According to r2SCAN, orthorhombic Na5GaGe2 [#72] has a bulk modulus B0 of 22 GPa.
At the r2SCAN level, tetragonal LuNi4As2 [#136] shows a bulk modulus B0 of 166 GPa.
At the r²SCAN+rVV10 level, monoclinic Ag2PbF8 [#12] shows a bulk modulus B0 of 53 GPa.
At the r2SCAN level, cubic LiPtAl2 [#225] shows a bulk modulus B0 of 137 GPa.
According to r2SCAN, CuInSiS4 [I-4] has a bulk modulus B0 of 47 GPa.
At the r2SCAN level, monoclinic ZnIn2GeN4 [#7] shows a bulk modulus B0 of 159 GPa.
According to r²SCAN+U, tetragonal NaCuO [#139] has a bulk modulus B0 of 53 GPa.
At the r²SCAN+U level, monoclinic HgFe2(AsO4)2(OH)2 [#14] shows a bulk modulus B0 of 83 GPa.
At the r²SCAN+rVV10 level, monoclinic Cu2SiTe3 [#9] shows a bulk modulus B0 of 62 GPa.
At the r²SCAN+rVV10 level, tetragonal ordered PtSe0.25S0.75 [#115] shows a bulk modulus B0 of 142 GPa.
At the r2SCAN level, hexagonal AgCd3 [#187] shows a bulk modulus B0 of 68 GPa.
At the r2SCAN level, tetragonal CaPd4Te2 [#136] shows a bulk modulus B0 of 103 GPa.